Compound & Symmetry & Method & Remark & top zone-centre optical mode [1/cm] \\
\hline
PbCdSTe & Cm & PET-MAD-S 1.6 (machine-learned potential) & without LO-TO splitting & 224 \\